Computed values

Within r2SCAN+rVV10, Cs8H3Br4Cl (R-3m, no. 166) is found to have a mean Bader basin volume (Cs) of 41.9 Å³, a mean Bader basin volume (H) of 23.9 Å³, a mean Bader basin volume (Br) of 47.5 Å³ and a mean Bader basin volume (Cl) of 37.6 Å³. TlPbAlF6 (Imma, no. 74) was studied in DFT (r2SCAN), where its mean Bader basin volume (Tl) equals 31.7 Å³, its mean Bader basin volume (Pb) equals 20.9 Å³, its mean Bader basin volume (Al) equals 3.0 Å³ and its mean Bader basin volume (F) equals 15.0 Å³. Hf2ZrPd4As4 (Pm, no. 6) was studied in DFT (r2SCAN), where its mean Bader basin volume (Hf) equals 13.9 Å³, its mean Bader basin volume (Zr) equals 13.8 Å³, its mean Bader basin volume (Pd) equals 18.2 Å³ and its mean Bader basin volume (As) equals 21.0 Å³. Within DFT (r2SCAN), HfPtGe (Pnma) is found to have a mean Bader basin volume (Hf) of 13.6 Å³, a mean Bader basin volume (Pt) of 20.6 Å³ and a mean Bader basin volume (Ge) of 16.1 Å³. Within DFT (r2SCAN), Fe4NiPd15 (P4/mmm, no. 123) is found to have a mean Bader basin volume (Fe) of 10.7 Å³, a mean Bader basin volume (Ni) of 11.4 Å³ and a mean Bader basin volume (Pd) of 15.5 Å³. Within DFT (r2SCAN), YMgRh (Pnma, no. 62) is found to have a mean Bader basin volume (Y) of 16.6 Å³, a mean Bader basin volume (Mg) of 7.2 Å³ and a mean Bader basin volume (Rh) of 37.9 Å³. LaGaSe3 (C2/m, no. 12) was studied in r2SCAN+rVV10, where its mean Bader basin volume (La) equals 22.5 Å³, its mean Bader basin volume (Ga) equals 14.1 Å³ and its mean Bader basin volume (Se) equals 31.7 Å³. Within DFT (r2SCAN), ZnGa2Sn2 (P4/mbm) is found to have a mean Bader basin volume (Zn) of 17.7 Å³, a mean Bader basin volume (Ga) of 19.4 Å³ and a mean Bader basin volume (Sn) of 28.2 Å³. Within DFT (r2SCAN), FeRu3Al4 (I4/mmm) is found to have a mean Bader basin volume (Fe) of 14.9 Å³, a mean Bader basin volume (Ru) of 23.0 Å³ and a mean Bader basin volume (Al) of 5.4 Å³. Within DFT (r2SCAN), LaY4Sc2 (P1) is found to have a mean Bader basin volume (La) of 36.6 Å³, a mean Bader basin volume (Y) of 29.6 Å³ and a mean Bader basin volume (Sc) of 33.6 Å³. Mg2Pd3Zn (Cmmm, no. 65) was studied in DFT (r2SCAN), where its mean Bader basin volume (Mg) equals 5.5 Å³, its mean Bader basin volume (Pd) equals 22.4 Å³ and its mean Bader basin volume (Zn) equals 12.1 Å³. Zr2AgSn (P4/mmm, no. 123) was studied in DFT (r2SCAN), where its mean Bader basin volume (Zr) equals 17.4 Å³, its mean Bader basin volume (Ag) equals 22.5 Å³ and its mean Bader basin volume (Sn) equals 26.6 Å³. Within r2SCAN+rVV10, Sc4ZrSb5 (Immm, no. 71) is found to have a mean Bader basin volume (Sc) of 12.2 Å³, a mean Bader basin volume (Zr) of 16.2 Å³ and a mean Bader basin volume (Sb) of 37.0 Å³. Within DFT (r2SCAN), jeppeite (potassium hexatitanate) is found to have a mean Bader basin volume (K) of 18.6 Å³, a mean Bader basin volume (Ti) of 7.0 Å³ and a mean Bader basin volume (O) of 14.1 Å³. Within DFT (r2SCAN), Ti6PdC4 (Cmcm, no. 63) is found to have a mean Bader basin volume (Ti) of 9.2 Å³, a mean Bader basin volume (Pd) of 23.6 Å³ and a mean Bader basin volume (C) of 13.3 Å³. Within DFT (r2SCAN), HoCo2In (Pmma, no. 51) is found to have a mean Bader basin volume (Ho) of 16.9 Å³, a mean Bader basin volume (Co) of 14.2 Å³ and a mean Bader basin volume (In) of 26.0 Å³.